Sc2SeTe2, 2D slab, uniaxially strained in-plane by +3%, normal to a shortest lattice vector; r2SCAN meta-GGA; calculated band gap: 1.0 eV
tantalum tungsten molybdenum selenide TaW2MoSe8 (P3m1); PBE+D3(BJ); density of states within about 0.4 eV of the Fermi level: 0.201 states/eV per atom
Mn6GaAl (Cmmm), +2.4% biaxial strain in the (001) plane; DFT (PBEsol); calculated band gap: 0.0 eV
Bh-ordered CoPt, under an applied pressure of 4 GPa; WC; calculated band gap: 0.0 eV; vs expt.: CoPt (P4/mmm) at ambient pressure: band gap 0 eV (metallic, no gap)
indium gallium aluminum phosphide InGa2Al2P5 (Imm2), -3.6% (010) biaxial strain, out-of-plane dimension fixed; revTPSS; hole mass (harmonic mean over directions): 0.289 m_e
TaMoS2Se2 (P3m1); LDA (VWN); calculated band gap: 0.0 eV
FePdNi6 (P4/mmm), +1.5% biaxial strain in the (001) plane; DFT (PBEsol); mean in-plane stress, positive in tension: 3.553 GPa
Mg2ZnN2 (I4/mmm); PET-MAD-S 1.6 (machine-learned potential); formation energy: -0.7 eV/atom
gallium aluminum phosphide Ga2AlP3 (Cc); DFT-LDA (remark: doubtful: it includes the strain energy of another functional's geometry); energy relative to the Imm2 order: -0.011 meV/atom
Fe2Ni4GeSi (P4/mmm); DFT-LDA; calculated band gap: 0.0 eV
tantalum vanadium oxide TaV3O8 (Cmmm), +1.6% (100) biaxial strain; DFT (PBE); net magnetic moment: 0.3 μB/atom
PbFCl-type zirconium oxysulfide, -1.5% (001) biaxial strain; DFT (PBE); strain normal to the (001) plane: 1.206 %
wurtzite zinc(II) oxide (P6_3mc), -1.5% (0001) biaxial strain; rigid-ion Morse (force field); energy relative to the unstrained cell: 3.273 meV/atom; mean in-plane stress, positive in tension: -3.079 GPa
Pb3CGe2 (I-4m2); PET-OMat-S (machine-learned potential); lowest optical phonon at the zone centre (negative if imaginary): 30.12 cm⁻¹
Cd4SSeTe2 (Pm); HSE06 hybrid DFT; calculated band gap: 0.0 eV
Ba2SiN2Cl2 (C2/m); r2SCAN+rVV10; calculated band gap: 3.1 eV
HfSiC2 (P3m1); DFT (PBE); formation energy: -0.1 eV/atom
In2AlP2As (P-3m1); PET-MAD-S 1.6 (machine-learned potential) (remark: without LO-TO splitting); highest zone-center phonon frequency: 273 cm-1
CoNi3Si8 (P4/mmm), +3.38% shear strain between [110] and [001]; DFT (PBEsol); density of states within about 0.4 eV of the Fermi level: 0.187 states/eV per atom; energy relative to the unstrained cell: 4.940 meV/atom; shear stress: 3.670 GPa
magnesium zinc oxide Mg3ZnO4 (Pm-3m), -1% (001) biaxial strain; HSE06@PBE; calculated smallest direct gap: 4.940 eV
LiTaO3 (R3), R3 order with 61% unlike pairs; DFT (PBE); energy relative to the R3c order: 128.4 meV/atom
α-lithium nitride; HSE06@PBE; calculated band gap: 2.0 eV; vs expt.: band gap 2.2 eV (300 K)
GaB3N2P2 (Pmm2); MACE-MPA-0 (machine-learned potential) (remark: doubtful: it includes the strain energy of another functional's geometry); formation energy: 0.0 eV/atom
Al2PAs (P-4m2); HSE06 hybrid DFT; calculated smallest direct gap: 2.271 eV
gallium aluminum antimonide Ga3Al2Sb5 (R3m), +1.5% (0001) biaxial strain; PET-MAD-S 1.6 (machine-learned potential); volume: 30 Å³/atom
BaSrTi2O6 (Amm2), +1.5% uniaxial strain along [001], other dimensions held; DFT (PBE); mean distance to the nearest neighbour: 2.068 Å; shortest distance from Sr to its first shell of neighbours: 2.665 Å; longest distance from Sr to its first shell of neighbours: 3.124 Å
TiWO5 (Pmc21), +2% biaxial strain in the (001) plane, other dimensions held; DFT (PBE); mean distance to the nearest neighbour: 1.819 Å; shortest distance from W to its first shell of neighbours: 1.750 Å; longest distance from W to its first shell of neighbours: 1.944 Å
W2SeS6O3 (Cmmm); DFT (PBEsol); density of states within about 0.4 eV of the Fermi level: 0.467 states/eV per atom
HgZnSeTe (Pmm2); Stillinger-Weber (force field); volume: 28 Å³/atom
GeSnO4 (Cmmm); MS2; calculated band gap: 1.3 eV
Sn4C3Ge (P3m1); vdW-DF-cx; density of states within about 0.2 eV of the Fermi level: 0.216 states/eV per atom
tantalum vanadium oxide Ta3VO10 (Pm), in the unit cell of Ta3NbO10; DFT (PBE); mean distance to the nearest neighbour: 1.907 Å; mean distance from the V site to its 5 nearest neighbours: 1.907 Å